Simulation summary

| crystal | symmetry | functional | B0 [GPa] |
|---|---|---|---|
| Hg2MgSSe2 | Cmc21 | r2SCAN | 52 |